compound  space group  case  theory  remark  result
COOH adsorbed on Rh(211) precovered with 9.4 CO per nm²  -  1.07 nm² cell  rev-vdW-DF2  this method missed its lab check on clean surfaces; the layer rearranges into a higher form than its reference, and a lower one may exist  ΔE_form with H₂O, CH₄ and H₂ gases as the energy reference 1.66 eV; shift in adsorption energy vs. the clean surface (positive if weaker) 0.70 eV
amorphous ternary oxide containing gallium and zinc in a mole ratio of 1 to 1  -  Zn atom (bonded to 4 O; 3.78 Å from the defect) at interstitial H (charge +1; as a hydroxyl; nearest metals Ga at 2.4 Å, Zn at 2.5 Å, Ga at 2.6 Å, Zn at 3.1 Å and Zn at 3.1 Å)  DFT-r2SCAN  such values missed their lab check; a learned potential made the glass; includes a lasting rearrangement of the glass  zinc-67 quadrupolar coupling C_Q 23.6 MHz; η (EFG) 0.24
gas-phase protolysis MoH2(EtCp)2 + HCOOH → MoH(EtCp)2(HCOO) + H2  -  -  ωB97X-D3(BJ)  -  ΔS‡ (298 K, 1 bar, singlet path, vs. separated reactants) -171.1 J/(mol K); ΔZPE‡ (singlet, relative to separated reactants) -9.5 kJ/mol
InGaZnO₄ (space group R3m) doped with 1.4×10²¹ cm⁻³ Ce on 11.1% of the Zn sites  -  layered Ga/Zn ordering, periodically repeated neutral impurities, r2SCAN lattice of the pure host crystal, spin-orbit coupling not included  TASK on r2SCAN geometries  not checked against measurements  projection of the CBM state onto Ce 1.2 %; CBM spin splitting (minority − majority) 0.015 eV
HfAl₂O₅ in the amorphous state  -  reaction Hf-O + H2 → Hf-H + H-O of one molecule with one Hf-O bond, one 2.09 Å bond, chosen for its low-lying saddle point, between the attacked Hf (bonded to 6 O) and the leaving O (bonded to 2 Al and 1 Hf, at 99° and 111° to the bond)  PBE0-D3(BJ) on r2SCAN+rVV10 geometries  barely checked against measurements; a learned potential made the glass; other bonds change too; probably about 0.2 eV too low, to judge by coupled cluster on molecules; the search is unsure in glasses with a metal; the attacked bond doesn't fully break  energy of the transition state with respect to the separated reactants (free molecule and glass) 1.19 eV
alpha-quartz silicon dioxide  -  magnesium–sulfur complex (Mg_Si–S_O), charge -1, spin 1/2, about C1 symmetry, nucleus: S with 1 Si at 2.08 Å and 1 Mg at 2.53 Å, part of the defect and with the most spin  PBEsol on HSE06 geometries  -  ∫(ρ↑ − ρ↓) dV over the atom's Voronoi cell 0.688 electrons
the reaction N2H4* → NH2NH* + H* on Ir(211) precovered with 1.8 CH2CHCH2 per nm²  -  1.09 nm² cell  optB88-vdW//rev-vdW-DF2  the same calculation in rev-vdW-DF2 missed its lab check on clean surfaces' barriers; any barrier to entering the layer is left out  E_a,app (from the gas-phase reactant) -0.94 eV
uncovered MgO(100) surface  -  reaction WF6 → WF5* + F* (dissociative adsorption), 1.41 nm² surface cell  rev-vdW-DF2//r2SCAN+rVV10  not checked against measurements  ΔE_ads before reaction (negative if bound) -1.77 eV; reaction energy from separated reactants to product -2.73 eV; reaction energy at the most stable site found, from separated reactants to product -3.11 eV
anatase TiO₂ (I41/amd) doped with Si on 1.56% of the Ti sites (4.6×10²⁰ cm⁻³)  -  periodically doped with neutral impurities, r2SCAN cell parameters from before doping  DFT-r2SCAN  not checked against measurements  mean linear eigenstrain of the cell -0.132 %; relative c-axis expansion expected on cell optimization -0.130 %; lattice strain ε_⊥c for an unconstrained cell -0.133 %; linear lattice strain per unit dopant concentration -2.89 Å³; calculated change in E_g due only to the lattice strain from the dopants 0.005 eV
amorphous Al₂O₃ film on amorphous SiO₂  -  O atom (bonded to 2 Si at 1.62 to 1.63 Å with an angle of 136°; 4.8 Å from the defect's centre; 2.6 Å into the amorphous SiO2 from the interface) at an O vacancy (charge 0; 4.8 Å into the amorphous SiO2 from the interface) in a stack  HSE06 ΔSCF  atoms' shifts narrowly missed their lab check; one small model of the interface  ΔE_B(O 1s) relative to the same atom in the defect-free system -0.06 eV
tetragonal polymorph of HfO₂ (P42/nmc) with 12.5% of its cation sites taken by Al and 6.25% by Mo  -  stress-free, Hf₂₆Al₄Mo₂O₆₄ SQS supercell, one configuration  DFT-HSE06  not checked against measurements; the tetragonal cell is distorted, and is tetragonal only on average  shortest lattice parameter of the pseudocubic cell 5.015 Å; middle pseudocubic lattice parameter 5.044 Å; largest pseudocubic lattice parameter 5.221 Å
wurtzite InN  P63mc  P on N's site, neutral  r2SCAN + T-matrix  not checked against measurements  lowest resonant phonon-scattering frequency, sharp or broad, from the scattering phase shifts 2.3 THz
N₂O* → N₂* + O* step on the (0001) facet of Ru precovered with 1.3 hfac per nm²  -  1.59 nm² cell, hfac: hexafluoroacetylacetonate  RPBE//rev-vdW-DF2  not checked against measurements  ΔE of reaction with adsorbates at infinite separation -3.12 eV
Si₃₂C₁₆O₄₈H₃₂ model of organosilicate glass (SiCOH) in which one bridge in four is CH₂  -  one HF molecule, at one cell's bottleneck, in a ring of 11 Si, 5 C and 6 O atoms, centred 1.52 Å from the nearest atom of the undisturbed glass, closest contact F to H 2.17 Å  r2SCAN+rVV10  not checked against measurements; the glass is a bond-switching model  permeation activation energy E_P (maximum along the most favorable pathway through the glass, measured from the free gas) -0.16 eV; migration barrier from the lowest-energy site to the highest saddle point on the most favorable path through the glass 0.44 eV; zero-point energy correction to the permeation barrier 0.04 eV
molybdenum (Mo)  Im3̄m, cubic  substitutional Al-P pair (both on Mo sites), separated by 4.47 Å, their lattice sites by 4.46 Å, 2 host atoms adjacent to both, 108-site supercell  RPBE on rescaled r2SCAN geometries  the same calculation in r2SCAN missed its lab check on indium's pairs in Cu and Ag; may not be converged with the k-mesh  E_b (positive if bound) -0.006 eV
alpha-Al2O3  R-3c  interstitial Ir, charge 0, spin 1/2, about C1 symmetry, nucleus: Al with 4 O at 1.76 to 2.01 Å and 1 Ir at 2.18 Å, 2.18 Å from the atom with the most spin  r2SCAN on HSE06 geometries  this charge is never the stable one; the isotropic part lacks core polarization  ²⁷Al isotropic hyperfine coupling constant -55.3 MHz; b(²⁷Al) = (A_∥ − A_iso)/2 -0.87 MHz
N2O adsorbed on fluorinated anatase TiO2(101), with 5.2 terminal F and 5.2 bridging F per nm²  -  coverage 0.86 per nm², intact  HSE06-D3//r2SCAN+rVV10  not checked against measurements  E_ad (negative values indicate attraction to the surface) -0.22 eV
adsorbed CH₃CH splitting into adsorbed CH₃ and CH on the η2-CuAl(001) slab (Al/Cu-terminated, axes b < c < a)  -  -  optB88-vdW//rev-vdW-DF2  the same calculation in rev-vdW-DF2 missed its lab check  forward activation barrier from the adsorbed reactant 2.14 eV
gaseous GaMeI  -  name: iodo(methyl)gallium  binary-encounter-Bethe (BEB) theory on G0W0 levels//ωB97X-D3(BJ)  this method missed its lab check  total electron-impact ionization cross section at the peak 12.4 Å²
GaAl₃P₄  P4̄3m, cubic  tungsten incorporated on the aluminum sublattice, ordered compound, μ_i set to the pure elements  rev-vdW-DF2 with HSE06 band edges  not checked against measurements  formation energy with the Fermi level at midgap 3.68 eV; defect charge state q (E_F at midgap) 1 e
wurtzite gallium(III) nitride  P6₃mc, hexagonal  lithium–manganese complex (Li_Ga–Mn_Ga), charge -1, Cs symmetry, local vibrational mode: the 3rd highest of 7, mostly of atoms other than the defect's Li, in a phonon gap  PBEsol at r2SCAN's lattice  its lab check passed, but had no case like this  wave number within the harmonic approximation 480 cm⁻¹
β-silicon nitride  -  boron–carbon complex (B_Si–C_Si), spin state with total moment 2 μB for defect charge +1 and 1 μB for defect charge 0, metastable form of the defect at charge 0  HSE06 + one-dimensional multiphonon theory  such values missed their lab check badly, and real capture can be far faster  direct MPE hole capture cross section at 300 K (initial charge 0) 1.3e-14 cm²; direct MPE hole capture cross section at 150 K (initial charge 0) 2e-14 cm²; direct MPE hole capture cross section at 450 K (initial charge 0) 1e-14 cm²; hole capture coefficient C_p at 300 K by direct multiphonon capture, initial charge state 0 1.6e-07 cm³/s; thermal activation energy of σ_p near 300 K, hole capture by the defect in charge state 0 -0.02 eV
gaseous CrOF4  -  name: tetrafluorooxochromium  binary-encounter-Bethe (BEB) theory on G0W0 levels//ωB97X-D3(BJ)  not checked against measurements  total cross section for ionization by electron impact at 200 eV 8.68 Å²; total cross section for ionization by electron impact at 500 eV 5.86 Å²; total cross section for ionization by electron impact at 1000 eV 3.76 Å²
third transition state in the aqueous cleavage of the Si-Si bond of SiH2-SiH2 in the ring SiH2(SiH2)5 (a cluster model of amorphous silicon) by HF2⁻  -  3 further explicit waters, etchant at 1 mol/L, associative path; at this point: 2 H transfers  ωB97M-V/SMD//B3LYP-D4  -  bond order (Wiberg) of the Si–Si linkage to the departing fragment 0.04; intrinsic atomic orbital (IAO) charge on the Si center 0.87 e; intrinsic atomic orbital (IAO) charge of the departing silicon -0.10 e
gallium(III) arsenide (GaAs)  F4̄3m, cubic  ordered Sb-for-As substitution (1 per 4 As sites), cell formula Ga₄As₃Sb, SG P4̄3m, charge 0, shear plane (111), shear direction [112̄], other σ_ij = 0  HSE06 on r2SCAN geometries  on a coarse k-mesh that may miss the band edges  energy gap E_g at the strain where the r2SCAN stress is largest (top of the filled states to bottom of the empty states, vanishing if the solute adds free electrons or holes) 0.00 eV
zirconium mononitride (ZrN)  Fm3̄m, cubic  cadmium incorporated on the nitrogen sublattice  optB86b-vdW on r2SCAN geometries  not checked against measurements  E_sol(Cd) vs. bulk Cd and N₂ 9.54 eV
V_O + N near the Al₂O₃/Si(001) interface  -  0.2 Å inside the amorphous Al₂O₃ layer from interface 1, the top (001) Si face  TASK  one site in one model; shallow levels aren't counted  charge state of lowest formation energy over the whole Si band gap -1 e
wurtzite aluminum nitride  -  boron–magnesium complex (B_Al–Mg_Al), charge 0, spin 1/2, about Cs symmetry, nucleus: N with 4 Al at 1.88 to 1.89 Å, 2.9 Å from the atom with the most spin, mean of 2 alike  DD-PBE0 on HSE06 geometries  -  ¹⁴N Fermi contact hyperfine constant 3.61 MHz; dipolar hyperfine coupling T of ¹⁴N (A∥ = A_iso + 2T) 2.26 MHz; quadrupolar coupling constant C_Q for nitrogen-14 -0.15 MHz; ∫(ρ↑ − ρ↓) dV over the atom's Voronoi cell 0.038 electrons
antipolar orthorhombic (Pbca) Hf0.25Zr0.75O2 with Ga on 6.25% of the cation sites and compensating vacancies on 1.56% of the O sites  -  stress-free, one quasi-random Zr23Hf7Ga2O63 cell  DFT (LDA)  not checked against measurements  calculated VBM–CBM gap (counting any defect levels) 3.6 eV
an O vacancy in amorphous SnO2  -  -  DD-PBE0  a learned potential made the glass; not checked against measurements; some of its traps are shallow in r2SCAN, and may ionise in a larger cell; at some sites another trap is over 1 eV lower  standard deviation of the ε(+2/0) transition level across defect sites 0.60 eV; standard deviation among sites of the charge-state transition level (+2/0), after any energetically downhill hop in either charge state 0.54 eV; σ of the (+2/0) transition level over sites, same site for both charge states 0.53 eV
cubic BAs  F-43m  Li on B's site  G₀W₀@r2SCAN + r2SCAN relaxation energies  not converged with the cell's size; not checked against measurements  (0/−) level relative to the valence band maximum 0.56 eV; (−/2−) level relative to the valence band maximum 0.99 eV
reaction AlCl3* → AlCl2* + Cl* on Al-terminated γ-TiAl(110) precovered with 8.8 Cl per nm²  -  surface cell area 1.37 nm²  harmonic transition-state theory on r2SCAN+rVV10//rev-vdW-DF2  the same calculation in rev-vdW-DF2 missed its lab check on clean surfaces' barriers; the surface itself rearranges; the layer rearranges into a higher form than its reference, and a lower one may exist; an adsorbed state may be short-lived; the layer has a lower arrangement that the search missed; the search may have missed a lower arrangement of the layer; may include a further rebuilding of the surface; the layer is metastable; only an estimate, as no saddle converged; the slab's lower magnetic state isn't used; may be too fast, as any rise to the separated fragments isn't counted  log10 of the forward rate constant in s⁻¹ at 200 °C -0.5; log10 of the forward rate constant in s⁻¹ at 300 °C 1.8; log10 of the forward rate constant in s⁻¹ at 400 °C 3.5